RPBE gives non-defect In-O bond near the interface of a-In₃GaZn₂O₈ covered by a-Al₂O₃ (1.7 Å into the amorphous In3GaZn2O8 from interface 1, total charge 0, reaction: among the atoms of In-O + HF, a step that breaks In-O, Zn-O, O-Al and O-H and forms Ga-F, In-O, In-O and O-H) (remark: one path at one site in one model; not checked against measurements) an EIS relative to neutral site + HF(g) of 0.55 eV and a relative energy of the final state (zero: separated neutral site and HF gas molecule) of -0.12 eV.
r²SCAN+rVV10 gives non-defect In-O bond near the interface of a-InGaZnO₄ covered by a-Al₂O₃ (2.0 Å into the amorphous InGaZnO4 from interface 1, total charge 0, reaction: among the atoms of In-O + HF, a step that breaks In-O, In-O, In-O, In-O, Zn-O, O-Al and O-H and forms In-O, In-O, In-F, In-O, O-Al, O-Al and O-H) (remark: one path at one site in one model; not checked against measurements) an EIS relative to neutral site + HF(g) of -1.19 eV and a relative energy of the final state (zero: separated neutral site and HF gas molecule) of -1.70 eV.
HISS predicts that an O vacancy near the SiO₂/Si₀.₇₅Ge₀.₂₅(001) interface, with Si₀.₇₅Ge₀.₂₅ strained to Si (0.9 Å into the Si0.75Ge0.25 from interface 1, total charge 0, reaction: Si-Si + HF → Si-F + H-Si) (remark: one path at one site in one model; the reactants have a lower arrangement; not checked against measurements) has an EIS relative to neutral site + HF(g) of 0.12 eV.
r²SCAN+rVV10 predicts that an O vacancy near the interface of amorphous SiO2 on amorphous InGaZnO4 (5.9 Å into the amorphous SiO2 from interface 2, total charge 0, reaction: Si-Si + HF → Si-F + H-Si) (remark: one path at one site in one model; may include a change elsewhere in the stack; the reactants have a lower arrangement; not checked against measurements) has an EIS relative to neutral site + HF(g) of -0.41 eV.